Simulation summary

GFN1-xTB (tight binding) run on h-BN in P63/mmc, started as P63/mmc finished: structural energy difference relative to the P-6m2 form = -0.34 meV atom⁻¹